DFT results

Q: What does DFT (LDA) give for VNbC2 in P-6m2 (remark: doubtful)?
A: The mean atomic volume is 10 Å³/atom.